Calculated properties

Crystal & System & Method & Remark & Thermochemical threshold energy at 0 K [eV] \\
\hline
gas-phase dissociative electron attachment e⁻ + Ni(Me-amd)2 → Ni(Me-amd)⁻ (rearranged) + Me-amd & Me-amd: N,N'-dimethylacetamidinato & r2SCAN-D4//ωB97X-D3(BJ) & not checked against measurements; lacks the spin-orbit correction & 3.31 \\
gas-phase dissociative electron attachment e⁻ + NiMe2(tmeda) → NiMe2⁻ + tmeda & tmeda: tetramethylethylenediamine & B2GP-PLYP-D3(BJ)//ωB97X-D3(BJ) & not checked against measurements; spin-contaminated & 0.55 \\